Ca8Pd2Sn in C2/m | r²SCAN (remark: metallic, and in good metals electrons carry most of the heat) | bulk modulus divided by modulus of rigidity 3.46 | longitudinal sound velocity 3.68 km s⁻¹ | v_t 1.68 km s⁻¹ | Debye sound velocity v_D 1.90 km s⁻¹ | Debye temperature θ_D 179 K | minimum lattice thermal conductivity κ_min 0.40 W/m·K
FeScF5 in P21/c | r2SCAN+U | bulk modulus divided by modulus of rigidity 1.43 | longitudinal sound velocity 4.68 km s⁻¹ | v_t 2.82 km s⁻¹ | Debye sound velocity v_D 3.11 km s⁻¹ | Debye temperature θ_D 381 K | minimum lattice thermal conductivity κ_min 0.97 W/m·K
BaCuO2 in R-3m | r²SCAN | bulk modulus divided by modulus of rigidity 4.64 | longitudinal sound velocity 3.90 km s⁻¹ | v_t 1.60 km s⁻¹ | Debye sound velocity v_D 1.81 km s⁻¹ | Debye temperature θ_D 192 K | minimum lattice thermal conductivity κ_min 0.50 W/m·K
Ca2Pt2Bi3 in C2/m | r2SCAN+rVV10 (remark: metallic, and in good metals electrons carry most of the heat) | bulk modulus divided by modulus of rigidity 3.97 | longitudinal sound velocity 3.04 km s⁻¹ | v_t 1.32 km s⁻¹ | Debye sound velocity v_D 1.49 km s⁻¹ | Debye temperature θ_D 151 K | minimum lattice thermal conductivity κ_min 0.37 W/m·K
La2Ni2Ag in P4/mbm | r²SCAN (remark: metallic, and in good metals electrons carry most of the heat) | bulk modulus divided by modulus of rigidity 4.41 | longitudinal sound velocity 3.30 km s⁻¹ | v_t 1.38 km s⁻¹ | Debye sound velocity v_D 1.56 km s⁻¹ | Debye temperature θ_D 166 K | minimum lattice thermal conductivity κ_min 0.43 W/m·K
PdPt4Ag in P4/mmm | r²SCAN (remark: metallic, and in good metals electrons carry most of the heat) | bulk modulus divided by modulus of rigidity 3.82 | longitudinal sound velocity 4.04 km s⁻¹ | v_t 1.78 km s⁻¹ | Debye sound velocity v_D 2.01 km s⁻¹ | Debye temperature θ_D 240 K | minimum lattice thermal conductivity κ_min 0.68 W/m·K
Sc3Pd2Ge4 in C2/m | r²SCAN (remark: metallic, and in good metals electrons carry most of the heat) | bulk modulus divided by modulus of rigidity 2.19 | longitudinal sound velocity 5.21 km s⁻¹ | v_t 2.78 km s⁻¹ | Debye sound velocity v_D 3.10 km s⁻¹ | Debye temperature θ_D 353 K | minimum lattice thermal conductivity κ_min 0.88 W/m·K
SrAg6Zn2 in P4/mmm | r²SCAN (remark: metallic, and in good metals electrons carry most of the heat) | bulk modulus divided by modulus of rigidity 2.92 | longitudinal sound velocity 3.59 km s⁻¹ | v_t 1.74 km s⁻¹ | Debye sound velocity v_D 1.95 km s⁻¹ | Debye temperature θ_D 216 K | minimum lattice thermal conductivity κ_min 0.54 W/m·K
AuInTe2 in P-4m2 | r2SCAN+rVV10 (remark: metallic, and in good metals electrons carry most of the heat) | bulk modulus divided by modulus of rigidity 3.50 | longitudinal sound velocity 3.11 km s⁻¹ | v_t 1.42 km s⁻¹ | Debye sound velocity v_D 1.60 km s⁻¹ | Debye temperature θ_D 149 K | minimum lattice thermal conductivity κ_min 0.32 W/m·K
La6BiP2Se3 in C2/m | r2SCAN+rVV10 (remark: metallic, and in good metals electrons carry most of the heat) | bulk modulus divided by modulus of rigidity 1.78 | longitudinal sound velocity 4.41 km s⁻¹ | v_t 2.50 km s⁻¹ | Debye sound velocity v_D 2.78 km s⁻¹ | Debye temperature θ_D 268 K | minimum lattice thermal conductivity κ_min 0.55 W/m·K
Ca2Rh3O8 in C2/m | r²SCAN | bulk modulus divided by modulus of rigidity 2.83 | longitudinal sound velocity 6.19 km s⁻¹ | v_t 3.04 km s⁻¹ | Debye sound velocity v_D 3.41 km s⁻¹ | Debye temperature θ_D 436 K | minimum lattice thermal conductivity κ_min 1.3 W/m·K
CoPt2 in Pnma | r²SCAN (remark: metallic, and in good metals electrons carry most of the heat) | bulk modulus divided by modulus of rigidity 2.45 | longitudinal sound velocity 4.60 km s⁻¹ | v_t 2.37 km s⁻¹ | Debye sound velocity v_D 2.65 km s⁻¹ | Debye temperature θ_D 327 K | minimum lattice thermal conductivity κ_min 0.89 W/m·K
C4H5O4NS in P-1 | r2SCAN+rVV10 | bulk modulus divided by modulus of rigidity 2.20 | longitudinal sound velocity 3.43 km s⁻¹ | v_t 1.83 km s⁻¹ | Debye sound velocity v_D 2.04 km s⁻¹ | Debye temperature θ_D 285 K | minimum lattice thermal conductivity κ_min 0.87 W/m·K
CaAuGa in Pnma | r²SCAN (remark: metallic, and in good metals electrons carry most of the heat) | bulk modulus divided by modulus of rigidity 2.46 | longitudinal sound velocity 3.72 km s⁻¹ | v_t 1.91 km s⁻¹ | Debye sound velocity v_D 2.14 km s⁻¹ | Debye temperature θ_D 230 K | minimum lattice thermal conductivity κ_min 0.55 W/m·K
Ca2Pd2ZnAl in Ibam | r²SCAN (remark: metallic, and in good metals electrons carry most of the heat) | bulk modulus divided by modulus of rigidity 2.76 | longitudinal sound velocity 4.09 km s⁻¹ | v_t 2.02 km s⁻¹ | Debye sound velocity v_D 2.27 km s⁻¹ | Debye temperature θ_D 244 K | minimum lattice thermal conductivity κ_min 0.59 W/m·K
La6GaSb2 in P-62m | r2SCAN+rVV10 (remark: metallic, and in good metals electrons carry most of the heat) | bulk modulus divided by modulus of rigidity 1.94 | longitudinal sound velocity 3.59 km s⁻¹ | v_t 1.98 km s⁻¹ | Debye sound velocity v_D 2.21 km s⁻¹ | Debye temperature θ_D 205 K | minimum lattice thermal conductivity κ_min 0.41 W/m·K